Compound	Space group	Method	Calculated min. direct gap [eV]
Al5InN6	P31m	PBEsol	3.009